First-principles data

Within PBE+D3(BJ), a freestanding sheet of monoclinic WSSe (No. 8) (1 layer) is found to have a CBM depth below vacuum of 3.64 eV.

a trigonal Ge3SSeTe(11-20) slab (No. 156) (4.0 Å film) was studied in PBEsol, where its CBM depth below vacuum equals 3.94 eV.

Within HSE06@PBE, a freestanding sheet of orthorhombic Ge4SSe3 (No. 26) (1 layer) is found to have a CBM depth below vacuum of 3.09 eV.

Within LDA, the (11-20) surface of CuPt-ordered InGaP2 (R3m) (8.1 Å film) is found to have a CBM depth below vacuum of 4.21 eV.

A thin (110)-oriented layer of BP (boron phosphide) (about 10 Å thick) was studied in PBEsol, where its CBM depth below vacuum equals 5.17 eV.

Within PBE+D3(BJ), a freestanding sheet of Bi3Sb3Se8S is found to have a CBM depth below vacuum of 4.97 eV.

Within r2SCAN, a neutral Se vacancy (V_Se) (site 3 of 3) in a sheet of Pt2SnS3Se3 (27-atom cell) is found to have a CBM depth below vacuum of 5.06 eV.

Within PBEsol, the (10-10) surface of wurtzite HgTe (P63mc) (8.0 Å film) is found to have a CBM depth below vacuum of 4.21 eV. Measurements on HgTe (F-43m) find an electron affinity of 5.5 eV.

Within PBE+D3(BJ), a freestanding sheet of orthorhombic VReS3Te (No. 31) (2 layers) (remark: doubtful) is found to have a CBM depth below vacuum of 3.77 eV.

Within PBE+D3(BJ), the (10-10) surface of layered hexagonal AlN (P63/mmc) (5.7 Å film) is found to have a CBM depth below vacuum of 3.25 eV. Experimentally, AlN (wurtzite, P63mc) has an electron affinity of 1.9 eV (298 K).

A thin (110)-oriented layer of GaN (gallium nitride) (about 10 Å thick, with In for the outermost Ga) was studied in r²SCAN+D3(BJ), where its CBM depth below vacuum equals 4.32 eV.

Within PBE, an orthorhombic HgCaF4(100) slab (No. 65) (10.9 Å film) is found to have a CBM depth below vacuum of 5.99 eV.